Calculations on PSeCl [P21/m] with TASK yield a mean electron mass of 0.58 m_e.